[DD-r2SCAN] monoclinic HfO2 (space group P21/c), W on Hf's site, net spin 0 μB at charge +2 and 1 μB at charge +1: E(+1/+2) - E_VBM = 3.12 eV, E_CBM - E(+1/+2) = 3.46 eV